Compound & Space group & System & Method & Remark & Result & experimental value \\
\hline
O$_{6}$Pb$_{2}$SrTi & F$\bar{4}$3m, no. 216 & - & SevenNet-0 (machine-learned potential) & without LO-TO splitting & highest optical phonon frequency at Γ 769 cm⁻¹ & - \\
ilmenite LiNbO$_{3}$ & - & +2.25% uniaxial strain along [1-100], other dimensions held & G0W0+BSE & - & E$_{b}$ (lowest direct exciton) 0.990 eV; photon energy of the first optically allowed exciton resonance 5.344 eV; RI at 589 nm (incl. excitons) 2.102 & unstrained LiNbO3 (R3c): refractive index = 2.29 (at 633 nm, zero field) \\